DFT results

Task: estimate the r2SCAN+rVV10 result for monoclinic (NO₂)AsF₆ (C2/m) (remark: has imaginary modes).
Answer: highest phonon frequency 2465 cm-1 and highest longitudinal phonon frequency at gamma 2465 cm-1